DFT results

Q: What does HISS give for one N atom replacing one O atom in a-In2O3 (O site with In nearest neighbors at 2.09, 2.14, 2.21 and 2.27 Å before doping, E_C − E_F = 0, energies referred to ½N2 and ½O2) (remark: a learned potential made the glass; not checked against measurements, and a related check on crystals missed; one site in one model)?
A: The defect formation energy, q = +1 is 5.72 eV and the defect formation energy, q = -1 is 4.22 eV.

Q: What does r²SCAN+rVV10 give for (10-10)-oriented wurtzite ZnO with 1.5 HBr/nm² adsorbed on a previously adsorbate-free surface (1.34 nm² surface cell)?
A: The average Bader charge on added H atoms coordinated to 1 O is 0.59 e and the mean H-O bond length for added hydrogen bonded to 1 O is 0.969 Å.

Task: estimate the transition-state theory on ωB97M-V//r²SCAN+rVV10 with a CCSD(T) cluster correction result for the reaction N-SiH2I* + NH3 → N-SiH2(NH2)* + HI (co-reactant's ligand exchange; following N-H* + SiH2I2 → N-SiH2I* + HI; the grafted Si is bonded to one NH of the surface) on β-Si3N4(0001) terminated with 6.0 NH2 and 6.0 NH groups per nm² (1.50 nm² surface cell) (remark: r2SCAN+rVV10 missed its lab check on barriers; the products lie above the transition state).
Answer: log10 of the reaction rate per free site in s⁻¹ from the gas at 1 Torr and 100 °C -1.3, log10 of the reaction rate per free site in s⁻¹ from the gas at 1 Torr and 200 °C -0.6, log10 of the reaction rate per free site in s⁻¹ from the gas at 1 Torr and 300 °C -0.1, log10 of the reaction rate per free site in s⁻¹ from the gas at 1 Torr and 400 °C 0.2, log10 k (s⁻¹) for barrier crossing from the adsorbed state, 100 °C 5.1 and log10 k (s⁻¹) for barrier crossing from the adsorbed state, 200 °C 6.4

Task: estimate the PBE0-D3(BJ)//ωB97X-D3(BJ) result for the gas-phase dissociative electron attachment e⁻ + SnCl2(OMe) → SnCl2 + OCH3⁻ (remark: not checked against measurements).
Answer: 0 K thermochemical threshold energy -0.15 eV

Task: estimate the detailed balance with unit sticking on rev-vdW-DF2 result for cyclic CH(SiI3)CHCHCHCH adsorbed on Si-terminated CoSi2(111) (remark: this method missed its lab check on binding energies).
Answer: log10 of the rate constant for desorption in s⁻¹ at 200 °C 8.3, log10 of the rate constant for desorption in s⁻¹ at 300 °C 10.3 and log10 of the rate constant for desorption in s⁻¹ at 400 °C 11.6

Q: What does HSE06//r²SCAN+rVV10 give for hydroxylated monoclinic HfO2(001), with 7.6 bridging OH per nm², after replacing 7.6 OH per nm² by F (1.05 nm² surface cell)?
A: The slab VBM vs. vacuum is -8.71 eV and the E_LUMO − E_vac of the slab is -2.73 eV.

Q: What does r²SCAN ΔSCF on r²SCAN+rVV10 geometries give for a C atom (bonded to 2 H and 2 C; one of 2 alike) of intact adsorbed BuSH on bare Cu(111) (coverage 1.14 per nm²) (remark: not checked against measurements)?
A: The initial-state part of the C 1s shift (relative to C bonded to 2 H and 2 C in gaseous BuSH, 1.52 and 1.53 Å from its heavy neighbours, after adding the adsorbate-free surface's work function) is 0.96 eV.

Q: What does r²SCAN + T-matrix and Boltzmann transport give for a substitutional H impurity at the N site (HN) in α-GaN (neutral, off-site H, vacancy–interstitial-like, defect concentration 1×10²⁰ cm⁻³) (remark: this method missed its lab check)?
A: The lattice thermal conductivity perpendicular to the c axis at 300 K is 81.4 W m-1 K-1 and the lattice thermal conductivity along the c axis at 300 K is 80.7 W m-1 K-1.

Task: estimate the PBEsol (partly with r²SCAN force constants) + T-matrix and Boltzmann transport result for a substitutional Ge impurity at the C site (GeC) in 4H-SiC [P6_3mc, no. 186] (4H polytype, C(h) site, q = +1, 1 unpaired electron, no phonon-carrier scattering, directionally averaged) (remark: the same calculation in r2SCAN missed its lab check on dopants that give free carriers; the defect's scattering is probably a little low; leaves out scattering by the defect's spin or reorientation; rough, as it's largely extrapolated to long waves; rough, as its electronic state depends on the k-points; sensitive to a small gap between the defect's levels).
Answer: lattice thermal conductivity at 300 K for a defect concentration of 1 × 10²¹ cm⁻³ 50.9 W m-1 K-1

Task: estimate the harmonic transition-state theory on RPBE//rev-vdW-DF2 result for the reaction Rh(Me-amd)(CO)2* + H* → Rh(CO)2* + HMe-amd* on Rh(111) (HMe-amd: N,N'-dimethylacetamidine, Me-amd: N,N'-dimethylacetamidinate) (remark: DFT didn't follow the whole path).
Answer: lg(k_f/s⁻¹) at 200 °C, site-normalised, unit coverages 6.0, lg(k_f/s⁻¹) at 300 °C, site-normalised, unit coverages 7.4, lg(k_f/s⁻¹) at 400 °C, site-normalised, unit coverages 8.3 and log10 of the backward rate constant in site⁻¹ s⁻¹ at 300 °C and unit coverages 10.4

Q: What does ωB97M-V//ωB97X-D3(BJ) give for gaseous NbMe2⁺ (cation of: dimethylniobium)?
A: The multiplicity of the electronic ground state is 3.

Task: estimate the ωB97M-V//ωB97X-D3(BJ) result for the gas-phase dissociation PH2(OSiMe3)⁻ → PH2⁻ + OSiMe3 (remark: not checked against measurements; the ion is at best metastable).
Answer: dissociation energy at 0 K 2.19 eV